Simulation summary

H₄CdZnO₄ in P2/m, point defect Cu_Zn, sublattice concentration 1/4; r2SCAN+D3(BJ) (remark: doubtful: the result may have an error that comes from the set-up or the analysis); average distance from the impurity site to the 6 nearest atoms: 2.147 Å
Pb₂SeTe in P1̄, point defect As_Se, sublattice concentration 1/8; r2SCAN meta-GGA; average distance from the impurity site to the 6 nearest atoms: 3.017 Å
Ta₂Mo₂CN₃ in P3m1, point defect Bi_Mo (site 1 of 2), dopant: Bi, 25%; DFT (PBEsol); average distance from the impurity site to the 6 nearest atoms: 2.829 Å; ΔV_atom/V_atom: 11.75 %
Mo4SeTe7 in Pm, Al substituting for Mo (site 2 of 4), 25% Al; rev-vdW-DF2; average distance from the impurity site to the 6 nearest atoms: 2.763 Å; ΔV_atom/V_atom: 3.412 %
Ag₂SiTeO₆ in R3, point defect Bi_Si, sublattice concentration 1/4; DFT-LDA; average distance from the impurity site to the 6 nearest atoms: 2.304 Å; ΔV_atom/V_atom: 2.911 %
Mg2CdZnO4 in Pmm2, B substituting for Zn, 1 in 4; r2SCAN meta-GGA; average distance from the impurity site to the 6 nearest atoms: 1.883 Å; ΔV_atom/V_atom: 1.262 %
Zn2Mg3O5 in Immm, #71, Zn-site B, substitution level 1/10; DFT (PBE); average distance from the impurity site to the 6 nearest atoms: 1.893 Å; ΔV_atom/V_atom: 1.058 %
Ge₃SiO₈ in Pmmm, point defect Sb_Ge (site 3 of 3), sublattice concentration 1/12; r2SCAN meta-GGA (remark: doubtful); average distance from the impurity site to the 6 nearest atoms: 1.973 Å
TaWN₂ in Pmm2, point defect F_N (next to 4 Ta and 2 W), dopant: F, 6.25%; DFT (PBEsol) (remark: doubtful: the result may have an error that comes from the set-up or the analysis); average distance from the impurity site to the 6 nearest atoms: 2.242 Å
KMg₃ZnAsO₃ in Amm2, point defect Si_As, sublattice concentration 1/4; DFT (PBE); average distance from the impurity site to the 6 nearest atoms: 2.816 Å; ΔV_atom/V_atom: 3.776 %
Mg6ZnO7 in R-3m, Cl substituting for O (site 2 of 4), 14.3% Cl; DFT (PBE); average distance from the impurity site to the 6 nearest atoms: 2.718 Å; ΔV_atom/V_atom: 21.98 %
WMoN₂ in P3m1, point defect Sn_W (site 2 of 2), dopant: Sn, 25%; DFT-LDA; average distance from the impurity site to the 6 nearest atoms: 2.636 Å; ΔV_atom/V_atom: 6.549 %
rhombohedral bismuth ferrite in R3c, point defect Si_Bi, sublattice concentration 1/6; DFT (PBE); average distance from the impurity site to the 6 nearest atoms: 1.862 Å; ΔV_atom/V_atom: -4.326 %
schafarzikite-type ZnSb2O4, substitutional boron on the zinc site, 1 out of 4; DFT (PBE); average distance from the impurity site to the 6 nearest atoms: 2.008 Å; ΔV_atom/V_atom: -7.106 %
NbMoSe₄ in P6̄m2, substitutional vanadium on the molybdenum site, sublattice concentration 1/4; r2SCAN+D3(BJ); average distance from the impurity site to the 6 nearest atoms: 2.497 Å
Mo₄SSe₃Te₄ in P3m1, point defect Sb_Mo (next to 6 Te), sublattice concentration 1/16; r2SCAN+rVV10 (remark: doubtful: the result may have an error that comes from the set-up or the analysis); average distance from the impurity site to the 6 nearest atoms: 2.940 Å